Computed values

Si dangling bond with three Si back-bonds near the SiO2/Si0.75Ge0.25(001) interface, the Si0.75Ge0.25 strained to Si, 0.8 Å into the Si0.75Ge0.25 from interface 2, total charge +1, reaction: Si-H + H on an anion → bare Si + H2 by HISS + transition-state theory with a kT/h prefactor (remark: one path at one site in one model; the H2 is bound to the site; the reactants have a lower arrangement; the same calculation in HSE06 missed its lab check) -> common logarithm of the forward rate coefficient in s⁻¹, with zero-point correction, at 125 °C 9.9, common logarithm of the forward rate coefficient in s⁻¹, with zero-point correction, at 400 °C 11.3
the gas-phase dissociative ionization e⁻ + GaClI2 → GaI2 + Cl⁺ + 2 e⁻ by ωB97M-V//ωB97X-D3(BJ) (remark: not checked against measurements) -> thermochemical threshold at 0 K 16.95 eV
am-InGaZnO4, O atom (bonded to 1 In and 2 Zn; 2.98 Å from the defect) at interstitial H (charge -1; as a hydroxyl; nearest metals Zn at 2.5 Å, Zn at 2.5 Å, Ga at 2.7 Å, In at 2.9 Å and Ga at 3.0 Å) by r2SCAN (remark: such values missed their lab check; a learned potential made the glass; it may ionize in a larger cell; metals trap two of the electrons, and in HSE06 such forms are almost never as stable as charge +1) -> oxygen-17 quadrupolar coupling C_Q 4.38 MHz, η (EFG) 0.34
wurtzite CdS (P63mc), interstitial Ni by DD-RSH-CAM (remark: a lower state may be missing; less sure for a partly filled d or f shell; this method missed its lab check) -> (2+/1+) charge transition level above the VBM 2.00 eV, (2+/1+) charge transition level below the CBM 0.81 eV
N1 Ti1 (Fm-3m, no. 225), one S atom captured by the Ti monovacancy, nearest neighbors of S: 2 N by r2SCAN (remark: rough, from a coarse k-mesh) -> V_rel 8.8 Å³
Ta2O5 in non-crystalline form, reaction Ta-O + NH3 → Ta-NH2 + H-O of one molecule with one Ta-O bond, local geometry of one site selected for a low transition state: Ta–O 2.04 Å, Ta–O–Ta 159°, 6 O nearest neighbours at the attacked Ta, 2 Ta at the leaving O by PBE0-D3(BJ) on r²SCAN+rVV10 geometries (remark: a learned potential made the glass; the attacked bond doesn't fully break; a higher saddle may lie on the way) -> theoretical gamma-point energy gap of the simulation cell at the TS geometry 5.60 eV
acetylacetone (enol) adsorbed on dried amorphous SiO2, with strained, exposed Si and 1.4 free OH per nm², molecular adsorbate, areal density 0.69 nm⁻² by r²SCAN+rVV10 (remark: one small patch, and a learned potential made the glass; the surface is metastable, as it has a lower form; at best metastable, as a reacted form is lower in r2SCAN+rVV10) -> length of the shortest adsorbate-to-surface O-Si bond 1.72 Å, shortest hydrogen bond (O-H···O), adsorbate H to acceptor 1.47 Å, largest C-O bond length change, adsorbed minus free molecule 0.045 Å, largest Δd(C-C) on adsorption -0.034 Å
surface reaction SiHCl3(ads) → SiHCl2(ads) + Cl(ads) on C49-TiSi2(021) with Si termination (lattice parameters a < c < b) by rev-vdW-DF2 (remark: a lower path, on which other bonds change too, may exist; the saddle is mainly another motion than the bond's breaking; further bonds break past the saddle) -> d(Si–Cl) at the transition state for the bond being cleaved 2.07 Å, ν_imag of the transition state (magnitude, slab frozen) 107 cm⁻¹, net charge on the adsorbate at the saddle point (Bader partitioning) -0.24 e, E_ZPE(TS) − E_ZPE(IS) -0.05 eV
non-crystalline In–Ga–Zn oxide with [In]:[Ga]:[Zn] = 2:1:2, Ga atom (neighbours O at 1.84, 1.85 and 1.89 Å; nearest metal Zn at 3.12 Å; 1.8 Å from the defect) with the most spin in its sphere at an O vacancy (charge +1; the missing O was bonded to 2 In, 1 Ga and 1 Zn; nearest metals Ga at 1.8 Å, Zn at 1.9 Å, In at 2.7 Å, In at 2.8 Å and Zn at 3.3 Å) by HSE06 on r²SCAN geometries (remark: not checked against measurements; a learned potential made the glass; this method's Ga and In couplings were 30 to 70% too small in two measured radicals; the isotropic part lacks core polarization; this form is never the stable one in HSE06) -> ⁶⁹Ga Fermi-contact hyperfine constant 953 MHz, ⁶⁹Ga principal hyperfine coupling (smallest in magnitude) 904 MHz, gallium-69 principal hyperfine parameter A of intermediate magnitude 905 MHz, principal ⁶⁹Ga HFCC (largest in magnitude) 1051 MHz
gas-phase dissociative electron attachment e⁻ + Mn(allyl)2 → Mn(allyl)⁻ + allyl by r²SCAN-D4//ωB97X-D3(BJ) (remark: not checked against measurements; a ground state's spin is unsure) -> thermochemical threshold at 0 K 1.85 eV
AlMe2Cl adsorbed on chlorinated α-Al2O3(0001), with 5.1 terminal Cl and 5.1 bridging OH per nm², molecular adsorbate, areal density 0.73 nm⁻² by HSE06-D3//r²SCAN+rVV10 (remark: not checked against measurements) -> E_ads (vs. ½ [AlMe2Cl]2) -0.20 eV
am-Ga2O3, O atom (bonded to 3 Ga at 1.86 to 1.92 Å), sample 4, generated by quenching, no defect introduced by LAK on r²SCAN geometries (remark: such values missed their lab check; a learned potential made the glass) -> oxygen-17 quadrupolar coupling C_Q 5.93 MHz
gas-phase dissociative ionization e⁻ + Si(OH)(OMe)3 → Si(OH)(OMe)2 + OCH3⁺ (rearranged) + 2 e⁻ by PBE0-D3(BJ)//ωB97X-D3(BJ) (remark: not checked against measurements) -> thermochemical threshold at 0 K 12.37 eV
β-Si3N4(0001) surface terminated with 6.0 OH nm⁻² and 6.0 NH nm⁻², reaction Ru(dmbd)(CO)3 → Ru(dmbd)(CO)2* + CO (Ru(dmbd)(CO)3 = tricarbonyl(2,3-dimethylbutadiene)ruthenium), 1.50 nm² surface unit cell by rev-vdW-DF2//r²SCAN+rVV10 (remark: r2SCAN+rVV10 missed its lab check on barriers; the slab has a lower form) -> reaction barrier from the adsorbed state 1.56 eV, TS energy relative to separated reactants 1.02 eV
third transition state in the aqueous cleavage of the Si-Ge bond of Si(GeH3)(OH)2-GeH3 (a cluster model of SiGe) by OH⁻ with N(CH3)4⁺, 3 further explicit waters, etchant at 1 mol/L, its parts already together, associative path; at this point: H transfer by ωB97M-V/SMD//B3LYP-D4 -> intrinsic atomic orbital (IAO) charge on the Si center 1.58 e, partial charge on the leaving germanium from intrinsic atomic orbital analysis -0.11 e
the reaction Si2H6* + I* → SiH3SiH2* + HI* on Cu(111) by optB88-vdW//rev-vdW-DF2 (remark: the same calculation in rev-vdW-DF2 missed its lab check; an adsorbate has partly split; close to its periodic image, so may depend on the cell's size; only an estimate, as no saddle converged) -> reaction barrier referenced to the separately adsorbed reactants 1.57 eV